{"compound": "isolated slab with 8 metal-atom layers built from bulk ferroelectric Pca21 HfO₂ in the (001) orientation", "system": "[001] polar axis, 1×2 in-plane supercell, 1 extra O²⁻ on the positive surface and 1 missing from the negative surface per 52 Å²", "method": "r²SCAN+rVV10", "remark": "not checked against measurements", "mean bond length of O bound to 2 cations (at the polarization's positive face) [Å]": 1.98, "mean Bader charge of O bound to 2 cations (at the polarization's positive face) [e]": -1.26, "mean bond length of O bound to 4 cations (at the polarization's positive face) [Å]": 2.23, "mean Bader charge of O bound to 4 cations (at the polarization's positive face) [e]": -1.37}
{"compound": "freestanding ZrO₂ membrane with (001) faces and 4 cation layers, derived from the centrosymmetric Pbcn polymorph", "system": "orientation given in the axes of a 5.0 × 5.6 × 5.2 Å cell, both faces clean", "method": "r²SCAN+rVV10", "remark": "not checked against measurements; the Pbcn crystal isn't quite a minimum; the film left that phase as it relaxed, and what it became depends on the search", "mean bond length of O bound to 2 cations (at the surface) [Å]": 2.04, "mean Bader charge of O bound to 2 cations (at the surface) [e]": -1.29, "mean bond length of O bound to 3 cations (at the surface) [Å]": 2.10, "mean Bader charge of O bound to 3 cations (at the surface) [e]": -1.33}